We ran LC-ωPBE-D3(BJ)/SMD//B3LYP-D4 on HF-induced Si–C bond rupture in Si(OH)₃-CH₂SiH₃ (a molecular model of SiC or SiCO) in aqueous media (with 3 extra water molecules treated explicitly, 1 mol L⁻¹ etchant, via a dissociative pathway) (remark: this method missed its lab check; in ωB97M-V/SMD it lies below a neighboring minimum, so is no barrier from that side) and found that its G(TS2) − ΣG(isolated reactants) for Si–C bond breaking with H transfer at 25 °C is 157.5 kJ/mol.
When the surface reaction Co(CO)₂(NO)_ads → Co(CO)(NO)_ads + CO_ads over Co(0001) is calculated with harmonic transition-state theory on rev-vdW-DF2 (remark: this method missed its lab check on barriers), the log₁₀ of the forward rate constant k_f (s⁻¹) at 200 °C is 9.3, the log₁₀ of the forward rate constant k_f (s⁻¹) at 300 °C is 9.6 and the log₁₀ of the forward rate constant k_f (s⁻¹) at 400 °C is 9.9.
We ran PW6B95-D3(BJ)//ωB97X-D3(BJ) on the gas-phase abstraction Co(tmeda)Cl2 + CH3 → Co(tmeda)Cl + CH3Cl (tmeda: tetramethylethylenediamine) (remark: the same calculation in ωB97M-V missed its lab check on transition metals' reaction enthalpies) and found that its ΔH_rxn at 298 K is 56.9 kJ/mol.
When the reaction Hf-O + H2O → Hf-OH + H-O of one molecule with one Hf-O bond in HfSiO₄ with an amorphous structure (at one 2.01 Å bond picked for a low transition state, with the attacked Hf bonded to 6 O, and the leaving O to 1 Si and 1 Hf at an angle of 103° to the bond, before the molecule comes) is calculated with r2SCAN+rVV10 (remark: a learned potential made the glass), the Bader charge on the attacked Hf atom is 2.61 e and the Bader charge on the leaving O atom is -1.45 e.
We ran r2SCAN meta-GGA on a Ga atom (bonded to 4 O; 2.55 Å from the defect) at interstitial H (charge -1; as H on metal; nearest metals Zn at 1.6 Å, In at 1.8 Å, Ga at 2.5 Å, Zn at 3.0 Å and In at 3.2 Å) in a-InGaZnO₄ (cooling rate 270 K/ps) (remark: not checked against measurements; a learned potential made the glass; usually not the lowest form at this charge; without the cell's charged background, about 0.2 eV higher per unit of positive charge; with the core hole its sign may differ) and found that its Ga 1s binding energy shift in the initial-state approximation, relative to the Ga mean in the pristine film is 0.16 eV and its change in the atom's initial-state Ga 1s binding energy on introducing the defect is -0.12 eV.
When an O atom (bonded to 2 Al at 1.76 to 1.84 Å and 1 Zn at 2.03 Å; 0.3 Å into the amorphous Al2O3 from the interface) in a stack of Al₂O₃ on InGaZnO₄ (both amorphous) is calculated with PBEsol ΔSCF on HSE06 geometries (remark: atoms' shifts narrowly missed their lab check; one small model of the interface; the band offset between the layers probably has the wrong sign), the ΔBE(O 1s) vs. the amorphous InGaZnO₄ interior mean is 0.19 eV, the O 1s binding-energy shift in the initial-state approximation, referenced to the mean line inside the amorphous InGaZnO₄ layer is -0.58 eV and the final-state screening component of the O 1s XPS shift from the mean line in the bulk-like region of the amorphous InGaZnO₄ is 0.77 eV.
When an O atom (in C5H7O2; bonded to C, and to Si of the surface; O-C 1.27 Å, O-surface Si 1.92 Å) of reacted acetylacetone (enol) (split into C5H7O2 (on Si) and H (on O)) on dehydrated a-SiO₂ (strained, exposed Si sites, 1.4 free OH nm⁻²) (surface concentration Γ = 0.69 nm⁻²) is calculated with r2SCAN+rVV10 (remark: one small patch, and a learned potential made the glass; the surface is metastable, as it has a lower form; other products may be lower), the height along the surface normal, measured from the adsorbate-free slab's topmost heavy atom is -1.0 angstrom.
We ran r2SCAN+rVV10//rev-vdW-DF2 on the MoCl(a) → Mo(a) + Cl(a) step on a hexagonal MoSi₂(101̄1) slab terminated by Si (remark: this method puts whole depositions too far uphill) and found that its Δ_rE for separately adsorbed species is 0.94 eV.
When W substituting for Nb at the (112) coherent twin boundary in cubic Nb [Im3̄m, #229] (translated along the interface relative to the ideal geometry) is calculated with r2SCAN meta-GGA (remark: not checked against measurements), the segregation energy at the site closest to the fault plane (negative = bound) is 0.138 eV and the minimum segregation energy among sites near the fault, negative if attractive is 0.023 eV.
We ran r2SCAN + T-matrix and Boltzmann transport on carbon in an interstitial position in diamond cubic Si (uncharged defects, concentration 1×10^20 cm^-3) (remark: this method missed its lab check; rough, as its electronic state depends on the k-points; rough, as an atom is too loosely held to be harmonic) and found that its lattice thermal conductivity κ_L at room temperature with the defect modeled as a massless force-constant perturbation is 70.6 W/(m K).
When the gas-phase ion-pair formation e⁻ + HfCpMe3 → HfCpMe2⁺ + CH3⁻ + e⁻ is calculated with PBE0-D3(BJ)//ωB97X-D3(BJ) (remark: not checked against measurements), the thermodynamic threshold (T = 0 K) is 9.25 eV.
When an O atom (bonded to 1 In and 3 Zn; 3.74 Å from the defect) at interstitial H (charge +1; as a hydroxyl; nearest metals Zn at 2.3 Å, Zn at 2.5 Å, Ga at 2.5 Å, In at 2.9 Å and Ga at 3.0 Å) in amorphous In-Ga-Zn oxide (In:Ga:Zn = 1:1:2) is calculated with LAK on r2SCAN geometries (remark: such values missed their lab check; a learned potential made the glass), the C_Q (e²qQ/h) of ¹⁷O is -2.56 MHz.